crystal & space group & functional & strongest infrared line [cm-1] & strongest infrared line's intensity [km/mol] & total infrared intensity [km/mol] & highest polar longitudinal frequency [cm-1] \\
\hline
Ni₂SiP₄O₁₄ & No. 15 & r2SCAN+U and HSE06 & 975 & 2972 & 16473 & 1321 \\
WVSr₂O₆ & No. 12 & r2SCAN+U and HSE06 & 586 & 2313 & 12815 & 775 \\
Ti₃ZrPb₄O₁₂ & No. 107 & r2SCAN & 207 & 9403 & 29438 & 835 \\
Be₃ZnSe₄ & No. 215 & r2SCAN & 451 & 2925 & 3475 & 564 \\
CaSr₂O₃ & No. 164 & r2SCAN & 231 & 2610 & 3925 & 505 \\
CH₅ClNO₃PZn & No. 14 & r2SCAN+rVV10 and r2SCAN & 3112 & 859 & 6242 & 3394 \\
IrZnF₆ & No. 148 & r2SCAN and HSE06 & 551 & 1029 & 2134 & 651 \\
glauberite Na₂CaS₂O₈ & - & r2SCAN & 1077 & 1450 & 6370 & 1222 \\